Calculated properties

BaMgAl₂Si in Imm2, #44 by r2SCAN -> R at λ = 450 nm 57 %, R at λ = 550 nm 50 %, R at λ = 633 nm 51 %, R at λ = 650 nm 51 %
Hf2AsP in R3m by r2SCAN -> R at λ = 450 nm 44 %, R at λ = 550 nm 50 %, R at λ = 633 nm 49 %, R at λ = 650 nm 49 %